Calculated properties

TaZr5C4Si2 (space group P-3m1, trigonal) by PET-OMat-S (machine-learned potential) -> volume 14.8 Å^3/atom
Ba2SbTaO6 (space group Fm-3m, cubic) by MACE-MPA-0 (machine-learned potential) -> ΔEf -2.66 eV atom⁻¹
Fe2AlB2 (space group Cmmm) by PET-OMat-S (machine-learned potential) -> ΔEf -0.38 eV atom⁻¹
Sb2Se3 (space group C2/m) by r²SCAN+D3(BJ) -> theoretical E_gap 0.37 eV [measured: Sb2Se3 (Pnma): band gap 1.18 eV (298 K)]